DFT results

With DFT-PBEsol, we obtain for Ce6IrO12 (R-3) a formation energy of -3.10 eV/atom. With vdW-DF3-opt1, we obtain for SrCd2Cl6 (C2/m) (remark: doubtful: it includes the strain energy of another functional's geometry) a formation energy of -1.68 eV/atom. With DFT (LDA), we obtain for Si2H2Cl4 (P21/c) a formation energy of -0.93 eV/atom. Calculations on CFN (I4mm) with HSE06+D3(BJ) (remark: doubtful: it includes the strain energy of another functional's geometry) yield a formation energy of -0.03 eV/atom. With PET-MAD-S 1.6 (machine-learned potential), we obtain for TaTiSi2 (R-3m) a formation energy of -0.31 eV/atom. Calculations on TaMoSi2C4 (P3m1) with DFT-HSE06 yield a formation energy of 0.23 eV/atom. Calculations on RuGaF6 (R-3) with DFT-r2SCAN yield a formation energy of -2.35 eV/atom. With r2SCAN+rVV10, we obtain for IrI3 (R-3) a formation energy of -0.50 eV/atom. With DFT-PBEsol, we obtain for Ca2ReO4 (I4/mmm) a formation energy of -2.34 eV/atom. With BLYP, we obtain for V4N3 (I4/mmm) (remark: doubtful: it includes the strain energy of another functional's geometry) a formation energy of -1.14 eV/atom. Calculations on C34H24Se2 (C2/c) with r2SCAN+D3(BJ) yield a formation energy of 0.01 eV/atom. Calculations on Fe5Ni4Si3 (C2/m) with DFT-PBEsol yield a formation energy of -0.36 eV/atom. With GAM, we obtain for Hg5MgSe5Te (Pmm2) a formation energy of -0.15 eV/atom. Calculations on Ba2Zn2Pb (C2/c) with PET-OMAD-S (machine-learned potential) yield a formation energy of -0.29 eV/atom. Calculations on Ta5MoSi2 (P-4m2) with DFT (LDA) (remark: doubtful: it includes the strain energy of another functional's geometry) yield a formation energy of -0.34 eV/atom. Calculations on Mo3VTe8 (Pmm2) with DFT-r2SCAN (remark: doubtful: it includes the strain energy of another functional's geometry) yield a formation energy of -0.31 eV/atom. Calculations on silver iron sulfide (P63/mmc) with WC (remark: doubtful: it includes the strain energy of another functional's geometry) yield a formation energy of -0.32 eV/atom. With DFT (LDA), we obtain for RuPdSi (P4/nmm) (remark: doubtful: it includes the strain energy of another functional's geometry) a formation energy of -0.30 eV/atom. Calculations on WTa2S2Se4 (P3m1) with r2SCAN+D3(BJ) yield a formation energy of -0.88 eV/atom. Calculations on MnSnS4 (P2/m) (ferromagnetic configuration) with BEEF-vdW (remark: doubtful: it includes the strain energy of another functional's geometry) yield a formation energy of -0.48 eV/atom. Calculations on ScHf3C2Te2 (P-3m1) (P-3m1 atomic arrangement with 17% mixed pairs) with DFT-PBEsol yield a formation energy of -0.94 eV/atom. Calculations on C4H9Sb7 (P21/m) with r2SCAN+D3(BJ) yield a formation energy of 0.27 eV/atom. With SCAN, we obtain for HfSSe (P63mc) (remark: doubtful: it includes the strain energy of another functional's geometry) a formation energy of -1.65 eV/atom. Calculations on Mg2GaBiO6 (R3) with DFT-r2SCAN yield a formation energy of -2.07 eV/atom.